We ran PET-OMat-S (machine-learned potential) on cubic BAs (space group F-43m) (+0.8% uniaxial strain along [110]) and found that its energy relative to the unstrained structure is 0.650 meV atom⁻¹ and its σ (uniaxial, tension positive) is 2.017 GPa.

When ordered Si₀.₅Ge₂.₅N₄ (space group Cc) is calculated with hybrid DFT (HSE06), the cell volume per atom is 12.0 Å³/atom.

When InSbO₃ (space group R3m) is calculated with DFT (PBEsol), the lowest zone-center optical phonon frequency (negative if imaginary) is 122.2 cm⁻¹, the one-third of the trace of the high-frequency dielectric tensor is 4.493, the static refractive index n(0) averaged over directions is 2.120 and the ne − no is -0.079.

When V₂Hf₂C₃ (space group I4/mmm) is calculated with SevenNet-0 (machine-learned potential), the formation energy per atom is -0.50 eV/atom.

We ran DFT (PBEsol) on Al₃Cu₂Ba (space group P6/mmm) and found that its bulk modulus B is 76 GPa.

When Cu₄PdLa (space group Cmmm) is calculated with DFT (r2SCAN), the DOS near EF (about ±0.2 eV) is 0.468 states/eV per atom.

We ran hybrid DFT (HSE06) on In₂CuLiTeSe₃ (space group Cm) and found that its formation energy per atom is -0.74 eV/atom.

When IrNbTaHf (space group F4̄3m) is calculated with r2SCAN+SOC, the cell volume per atom is 17.3 Å³/atom.

When WTiS2Se2 (space group R3m) is calculated with rev-vdW-DF2 (remark: doubtful: it includes the strain energy of another functional's geometry), the formation energy per atom is -0.95 eV/atom.

When FeZnAl (space group Fmm2) is calculated with DFT (LDA), the total magnetic moment per atom is 0.13 Bohr magnetons per atom.

When IrTi₃ (space group Cmcm) is calculated with vdW-DF, the formation energy per atom is -0.59 eV/atom.

We ran optB88-vdW on Al₈Ag₂RhTi (space group P422) and found that its formation energy per atom is -0.19 eV/atom.

We ran DFT (r2SCAN) on CoSi (space group Pnma) and found that its cell volume per atom is 11.3 Å³/atom.

When ZnSiN₂ (zinc silicon nitride) (space group I4̄2d) is calculated with LDA (VWN), the computed lowest direct band-gap energy E_dir is 3.407 eV.

When Ga₂PdCuTi₂ (space group P6̄m2) is calculated with PBEsol+DMFT, the maximum long-time d-shell magnetic moment in the paramagnetic phase is 0.297 Bohr magnetons, the max. d-shell μ_inst is 1.655 Bohr magnetons and the mass enhancement m*/m is 1.241.

When AuPtLa₂ (space group R3m) is calculated with PET-MAD-S 1.6 (machine-learned potential), the shear modulus (VRH average) is 15.28 GPa, the Young's modulus E in the Hill approximation is 42.21 GPa, the elastic stiffness coefficient c11 is 74.27 GPa, the elastic stiffness coefficient c12 is 53.43 GPa, the elastic stiffness coefficient c13 is 48.33 GPa and the elastic stiffness coefficient c33 is 83.76 GPa.